Computed values

* Rh on Ta's site in amorphous Ta4N, mean over sites: r2SCAN (remark: not checked against measurements; a learned potential made the glass; sites were chosen for an easy hop of the host's atom) Eb(solute–V_Ta), neighbouring pair, positive for attraction -0.05 eV, activation barrier for a jump into an adjacent vacant Ta site 1.37 eV, vacancy-hop activation energy relative to Ta self-diffusion (migration barrier difference minus binding energy) 0.51 eV
* aqueous conversion of [Mn(NH2OH)(H2O)5]²⁺ (octahedral, sextet, ligand bound by 1 O on N, protonated at amine N) to [Mn(NH2OH)(H2O)5]²⁺ (octahedral, sextet, ligand bound by 1 O on NH, protonated at coordinated O on N), ligand, in any protonation state: hydroxylamine: r2SCAN-D4/SMD//B3LYP-D4 with no outer waters (remark: not checked against measurements) standard Gibbs free energy change at 25 °C 13.3 kJ/mol
* Si2N2O [Cmc21], O on N's site next to a vacancy of Si, charge -2, spin 1/2, about C1 symmetry, nucleus: Si with 1 O at 1.63 Å and 3 N at 1.66 to 1.73 Å, 1.66 Å from the atom with the most spin: HSE06 (remark: the isotropic part lacks core polarization) weakest principal silicon-29 hyperfine coupling 22.1 MHz, middle principal silicon-29 HFC value by magnitude 27.3 MHz, silicon-29 hyperfine interaction along the principal axis of strongest coupling 27.8 MHz
* ferroelectric orthorhombic HfO2, Cu atom occupying a Hf lattice site (CuHf): r2SCAN Cu–O nearest-neighbour bond length for charge +4 1.80 angstrom, Cu displacement from the ideal lattice site, charge state +4 1.05 angstrom, Cu–O nearest-neighbour bond length for charge +3 1.81 angstrom, Cu displacement from the ideal lattice site, charge state +3 0.98 angstrom, Cu–O nearest-neighbour bond length for charge +1 1.92 angstrom, Cu displacement from the ideal lattice site, charge state +1 0.43 angstrom
* cubic IrAl [Pm-3m], H atoms randomly occupying interstitial sites, c = 11.8/100 per lattice site: PBEsol (remark: a cell changed shape, which a film might not allow; not fully relaxed) mass density 13.1 g cm⁻³, ΔV/V0 vs. the defect-free crystal with equal site count (uncertainty ≥ 0.5 percentage points) 4.2 %
* Bi atom inserted into amorphous SiO2, charge q = +1, EF − E_VBM = Eg/2, mean of the per-cell minimum-energy sites: HSE06 on r2SCAN geometries (remark: not checked against measurements; a learned potential made the glass) insertion energy relative to an isolated Bi atom 0.24 eV
* wurtzite-structure ZnO with 12.5% cation-site occupancy by aluminum and 6.25% charge-compensating metal-site vacancies, fully relaxed Zn39Al6O48 supercell, one special quasi-random structure: r2SCAN+rVV10 (remark: not checked against measurements) a-axis lattice parameter 3.205 angstrom, c-axis length 5.139 angstrom
* SiHCH3(ads) → CH3(ads) + SiH(ads) on Mo(110): rev-vdW-DF2 (remark: not checked against measurements) energy of reaction with all species adsorbed separately -0.06 eV
* non-crystalline In–Ga–Zn oxide with [In]:[Ga]:[Zn] = 2:1:3, O atom (bonded to 3 In and 1 Zn; 2.67 Å from the defect) at an O vacancy (charge +2; the missing O was bonded to 1 In and 2 Zn; nearest metals Zn at 2.2 Å, Zn at 2.3 Å, In at 2.4 Å, Zn at 3.1 Å and In at 3.1 Å): r2SCAN (remark: such values missed their lab check; a learned potential made the glass) C_Q (e²qQ/h) of ¹⁷O 4.56 MHz, ηQ 0.65
* Hf-O bond breaking by acid hydrolysis (H3O⁺, aqueous) in the Hf(OH)2F-OHf(OH)3 cluster model of HfO2, extra explicit H2O: 3, etchant: 1 mol/L, reaction type: hydrolysis: LC-ωPBE-D3(BJ)/SMD//B3LYP-D4 (remark: this method missed its lab check; the change with temperature is unreliable; the metal has fewer neighbors than in many solids, so may react far more easily than its film; the metal may hold too few waters; ωB97M-V's barriers on metals are below measured ones; forms with a further bridge, which can be much lower, were left out) log10 of the Eyring rate constant per bond (s⁻¹) at 80 °C and 1 M etchant 3.1, log10 of the Eyring rate constant per bond (s⁻¹) at 160 °C and 1 M etchant 4.6
* CH2-bridged OSG (SiCOH) with CH2 at 25% of the bridging sites (modeled as Si32C16O48H32), reaction Si-C + H2 → Si-H + H-C of one molecule with one Si-C bond, single typical site: bond length 1.86 Å, Si under attack with 2 O and 2 C neighbors, departing C with 2 H and 2 Si neighbors and angles to the bond of 107°, 110° and 115°: PBE0-D3(BJ) on r2SCAN+rVV10 geometries (remark: the glass is a bond-switching model) computed HOMO–LUMO gap at Γ of the initial molecule-free cell 7.13 eV, computed zone-center band gap of the supercell with the intact molecule next to the reaction site 7.20 eV, computed band gap Eg at Γ for the transition structure 6.14 eV, computed Γ-point band gap of the product supercell 7.18 eV
* hydroxylated monoclinic ZrO2(-111) surface (4.5 bridging OH/nm²), surface O atom (bonded to 2 Zr, and to Hf of the adsorbate; 0.3 Å below the adsorbate-free surface's top heavy atom) beside the adsorbed product of the step O-H* + HfCl4 → O-HfCl3* + HCl, 0.75 nm⁻² coverage: r2SCAN+rVV10 (remark: the product may have lower forms) min. O-Zr bond distance 2.14 angstrom, maximum O–Zr bond length 2.28 angstrom, O–Hf bond length to the adsorbate 2.00 angstrom
* an O vacancy near the interface of orthorhombic Hf0.5Zr0.5O2(100) on amorphous SiO2, 1.9 Å into the amorphous SiO2 from interface 1, at a site bonded to 2 Si: HISS (remark: one site in one model; the defect moves or rebonds away from this site; a nearby site is lower; a lower state of another sort isn't counted; not converged with the cell's size; the same calculation in HSE06 missed its lab check) thermodynamic transition level (+2/0) with respect to the valence band maximum of orthorhombic Hf0.5Zr0.5O2 3.02 eV
* amorphous ternary oxide containing gallium and zinc in a mole ratio of 1 to 5, O atom (bonded to 1 Ga and 3 Zn at 1.82 to 2.08 Å), defect-free, melt-quenched sample 2: r2SCAN with semicore states (remark: such values missed their lab check; a learned potential made the glass) C_Q (e²qQ/h) of ¹⁷O -2.69 MHz
* gas-phase dissociative electron attachment e⁻ + HMe-amd → CH3NHCNCH3 + CH3⁻, parent molecule: N,N'-dimethylacetamidine: PBE0-D3(BJ)//ωB97X-D3(BJ) (remark: not checked against measurements) thermodynamic threshold energy at 0 K 3.77 eV
* cubic SrTiO3 [Pm-3m], La atom occupying a Sr lattice site (LaSr): HSE06 La–O nearest-neighbour bond length for charge +1 2.69 angstrom, La displacement from the ideal lattice site, charge state +1 0.01 angstrom
* tetragonal Nb3Ga2 [P4/mbm], relaxed using the r2SCAN functional: HSE06 average Fermi velocity 5.90 ×10⁵ m/s
* polar orthorhombic (Pca21) ZrO2 with Mg on 3.12% of the cation sites and compensating vacancies on 1.56% of the O sites, (001) layer, +3% biaxial strain, one quasi-random Zr31MgO63 structure, lowest polarization-inversion path found with no constraint on the path, 32 formula units: PBEsol (remark: not checked against measurements; the path passes a structure below both polar states; its saddle is one of uniform reversal) polarization switching barrier 7.5 meV per formula unit
* diamond cubic Si [Fd-3m], Au on Si's site next to interstitial F, charge +2, Cs but nearly C3v symmetry, atom: the defect's F, with 1 Si as neighbours: r2SCAN on-site force constant along the stiffest axis (all other atoms fixed) 28.9 eV/Å², on-site force constant along the intermediate principal axis (all other atoms fixed) 0.96 eV/Å², on-site IFC (softest axis, other atoms fixed) 0.93 eV/Å²
* non-crystalline In–Ga–Zn oxide with [In]:[Ga]:[Zn] = 1:4:1, Ga atom (with a share of the trapped electrons; neighbours O at 1.87, 1.91 and 1.92 Å; nearest metal In at 2.67 Å; 1.65 Å from the defect) at an O vacancy (charge 0; the missing O was bonded to 1 In and 1 Ga; nearest metals Ga at 1.6 Å, In at 1.7 Å, Ga at 2.8 Å, Zn at 3.0 Å and Ga at 3.7 Å): r2SCAN (remark: a learned potential made the glass) number of s electrons gained within the atom's sphere on introducing the defect 0.09
* amorphous Al2O3 with 7.2 OH/nm², reaction O-H* + HfCpCl3 → O-Hf(C5H5)Cl2* + HCl (HfCpCl3 = trichloro(cyclopentadienyl)hafnium), at a gas pressure of 10 Pa, in a 1.11 nm² simulation cell: transition-state theory on r2SCAN+rVV10 (remark: this method missed its lab check on sticking probabilities; a higher saddle may lie on the way; a lower path may exist; one patch of a glass that a learned potential made; other bonds change too; the slab has a lower form; with estimated vibrations) common logarithm of the rate coefficient for the reverse process (per second) at 250 °C 10.2, log10 of the reactive sticking coefficient at 250 °C 0.0
* otherwise H-covered Si(110), reaction AsH3(g) → AsH2* + H* (dissociative adsorption; AsH2 goes to the Si atom and H to the Ge atom) at two bonded surface atoms (bare Si and bare Ge), 1.25 nm² cell: HSE06-D3(BJ)//r2SCAN+rVV10 with a CCSD(T) cluster correction (remark: not checked against measurements) E_ads before reaction (negative = bound) -0.83 eV, E(product) − E(separated reactants) -2.22 eV
* the gas-phase dissociative electron attachment e⁻ + IrCl4 → IrCl3 + Cl⁻: r2SCAN-D4//ωB97X-D3(BJ) (remark: not checked against measurements) thermodynamic threshold energy at 0 K -0.94 eV
* cubic Cu2TiAl [Fm-3m]: TASK (remark: not checked against measurements) ballistic-limit conductance per cross-sectional area, current crossing the (001) plane 0.602 ×10¹⁵ S/m², ballistic-limit conductance per cross-sectional area, current crossing the (110) plane 0.644 ×10¹⁵ S/m², ballistic-limit conductance per cross-sectional area, current crossing the (111) plane 0.690 ×10¹⁵ S/m², ballistic conductance per area, mean over all planes 0.653 ×10¹⁵ S/m²